Simulation summary

When an N vacancy near the interface of Al2SiO5 on GaN(0001) (4.1 Å into the GaN from interface 1, the Ga face, (0001), of GaN against Al2SiO5, at a site bonded to 4 Ga) is calculated with HSE (remark: one site in one model; this method missed its lab check), the isotropic Ga-69 hyperfine coupling of the atom with the most spin (charge state 0) is 1047.2 MHz. When an As vacancy near the interface of In0.5Al0.5As strained in-plane to the In0.5Ga0.5As(001) lattice (depth in In0.5Ga0.5As = 9.5 Å relative to interface 2, first-shell neighbours 2×Ga, 2×In) is calculated with HSE (remark: one site in one model; this method missed its lab check), the isotropic Ga-69 hyperfine coupling of the atom with the most spin (charge state 0) is 1970.4 MHz. We ran HSE on the oxygen-vacancy–hydrogen complex near the interface of a-SiO2-capped β-Ga2O3(-201) (site 1.0 Å deep in the β-Ga2O3 layer from interface 1) (remark: one site in one model; the passivant doesn't stay bonded at the defect; its depth differs with its charge; this method missed its lab check) and found that its isotropic Ga-69 hyperfine coupling of the atom with the most spin (charge state +2) is 1296.7 MHz. We ran HSE on Ga interstitial near the amorphous Al2O3/amorphous InGa3Zn2O8 interface (1.3 Å into the amorphous InGa3Zn2O8 from interface 1, bonded to 4 O at charge +3, bonded to 1 Ga + 3 O at charge +1) (remark: one site in one model; the defect moves or rebonds away from this site; this method missed its lab check) and found that its isotropic Ga-69 hyperfine coupling of the atom with the most spin (charge state +2) is 3082.8 MHz.